Calculated properties

## Cl_Co at the Σ9 (221)[1-10] STGB in fluorite-structured CoSi2, substitutional at the most compressed Co site, one solute per 1.27 nm²
DFT-r2SCAN results
remark: not checked against measurements
segregation energy relative to a substitutional site in bulk CoSi2 (negative = favorable segregation): 0.61 eV

## S substituting for Co at the coincidence interface of Si-terminated CoSi2(111) with N-terminated WC-type TaN(0001), one solute atom per 0.86 nm², matched at 7:12 surface cells, rotated by 10.9°, TaN strained by -2.2% and -2.2%
DFT-PBEsol results
remark: not checked against measurements; an idealized interface, with no sites tried inside the TaN; a lower structure may exist; the clean interface may be only metastable
energy change on moving the solute from a substitutional site in bulk CoSi2 to the most stable segregation site: -0.96 eV